Simulation summary

* bixbyite In$_{2}$O$_{3}$, O self-interstitial, charge +1, spin 1/2, about C1 symmetry, nucleus: In with 6 O at 2.08 to 2.21 Å, 3.15 Å from the atom with the most spin: hybrid DFT (HSE06) (remark: the isotropic part lacks core polarization) A(¹¹⁵In) principal value (smallest in magnitude) -25.7 MHz, intermediate-magnitude principal value of the ¹¹⁵In hyperfine tensor -25.8 MHz, ¹¹⁵In hyperfine A-tensor eigenvalue with the largest absolute value -26.8 MHz
* InGaZnO$_{4}$ (P2/m), pair made of N at the O position and F at the O position, Ga and Zn ordered in rows, charge +1, spin 1/2, on the O site with 2 Ga and 2 Zn at a mean 2.03 Å and the O site with 3 In and 1 Zn at a mean 2.12 Å, about Cs symmetry, nucleus: In with 5 O at 2.10 to 2.20 Å and 1 F at 2.30 Å, 3.3 Å from the atom with the most spin: hybrid DFT (HSE06) (remark: the isotropic part lacks core polarization) A(¹¹⁵In) principal value (smallest in magnitude) -26.1 MHz, intermediate-magnitude principal value of the ¹¹⁵In hyperfine tensor -26.9 MHz, ¹¹⁵In hyperfine A-tensor eigenvalue with the largest absolute value -27.6 MHz